Computed values

Q: What does optB88-vdW//r²SCAN+rVV10 give for the reaction AlEt3 → AlEt2* + Et* (AlEt3 = triethylaluminium) at a full inhibitor layer of butanethiol (bound by BuSH → C4H9S* + ½ H2; 5.9 per nm²), less one molecule per cell, on bare molybdenum(110) (1.54 nm² cell) (remark: not checked against measurements; the inhibitors move aside, over an unknown barrier; the top may be a constrained point on the way into the layer)?
A: The transition-state energy (relative to the separated reactants) is 3.09 eV and the shift of the transition-state energy by the inhibitor (inhibited less uninhibited surface, each at its best site) is 5.15 eV.

Task: estimate the transition-state theory on rev-vdW-DF2//r²SCAN+rVV10 result for the reaction [C4H9S]* + Mo(PhEt)2 → [C4H9S]Mo(PhEt)* + PhEt (Mo(PhEt)2 = bis(ethylbenzene)molybdenum) at a full inhibitor layer of butanethiol (bound by BuSH → C4H9S* + ½ H2; 5.6 per nm²) on TiN(100) (clean surface) (1.78 nm² cell, gas at 10 Pa) (remark: not checked against measurements; a structure isn't fully relaxed; from a constrained structure, not a true saddle; its electronic state is in doubt; the final products' energy is unknown; the reference layer relaxed to a lower form; with estimated vibrations).
Answer: log10 of the net rate per site in s⁻¹, ignoring competing reactions (150 °C) -72.4, log10 of the net rate per site in s⁻¹, ignoring competing reactions (250 °C) -58.9 and log10 of the net rate per site in s⁻¹, ignoring competing reactions (350 °C) -49.7

Q: What does DFT (LDA) give for tetragonal P42/nmc ZrO2 with Ga substituting 6.25% of the cation sites and charge-compensating vacancies on 1.56% of the O sites (clamped to the polar phase's (111) plane at 0% biaxial strain, in its own lowest orientation, one quasi-random Zr30Ga2O63 cell) (remark: not checked against measurements)?
A: The shortest edge of the pseudocubic cell is 5.022 Å, the middle edge of the pseudocubic cell is 5.033 Å and the longest edge of the pseudocubic cell is 5.123 Å.

Q: What does r²SCAN on HSE06 geometries give for antisite nitrogen on the aluminum sublattice in 2H-aluminum nitride (charge -2, spin 1, about Cs symmetry, nucleus: Al with 4 N at 1.88 to 1.90 Å, 5.41 Å from the atom with the most spin, mean of 2 alike) (remark: the sign means little, as η is near 1)?
A: The quadrupole coupling eQVzz/h of ²⁷Al is -2.47 MHz.